Simulation summary

Formula, Space group, System, Method, Remark, Result
orthorhombic LiSi2As3, Cmc21, -, r²SCAN, -, volume 21.7 Å³ per atom
rhombohedral MgAlBiTe, R3m, -, r2SCAN+rVV10, -, density 4.94 g/cm³; cohesive energy 3.11 eV/atom
MnSiP5, C2/m, -, HSE, -, calculated band gap 1.10 eV
YBiZrO5, R3m, -, r2SCAN+rVV10, -, formation energy -2.98 eV per atom
B3ON2H, Cm, -, r2SCAN+rVV10, -, volume 9.6 Å³ per atom
tetragonal AgBi4Cu3O4S4, P-42m, -, r2SCAN+rVV10, -, formation energy -0.78 eV per atom
orthorhombic CrV2O4, Imma, -, r2SCAN+U, -, largest atomic moment 2.43 μB; magnetisation 0.00 T; lead of parallel spins over the best other order -62 meV per magnetic atom
rhombohedral Lu2Cu3Zn8Al6, R-3m, (01-12) surface plane, r²SCAN, -, surface energy 1.30 J/m²
rhombohedral Zr8Al4C11, R-3m, -, r²SCAN, -, density 5.57 g/cm³; energy above competing phases 24 meV/atom; cohesive energy 7.01 eV/atom; states at Fermi level 0.13 per eV per atom
cubic ScZr3Ru4, Im-3m, spin-orbit: if heavy, "phonons alone in r2SCAN, at 300 K", -, "phonon-limited resistivity at 300 K in r2SCAN, with any correction for spin-orbit coupling 3.86 μΩ cm; mean free path of electrons at 300 K in r2SCAN, with any correction for spin-orbit coupling 41.4 nm"
monoclinic Mg2AlTaN4, Pc, (110) surface plane, r²SCAN, may be polar, surface energy 1.69 J/m²
tetragonal Hf4Zr2Mo2ON, I4/mmm, spin-orbit: if heavy, "Eliashberg theory (on r2SCAN's linear response, with PBEsol's spin-orbit correction)", -, "coherence length without defects in r2SCAN, with any correction for spin-orbit coupling 10 nm; spread of the superconducting gap over the Fermi surface in r2SCAN, with any correction for spin-orbit coupling 66 %; product of λ and the phonons' mean square energy in r2SCAN, with any correction for spin-orbit coupling 459 meV²"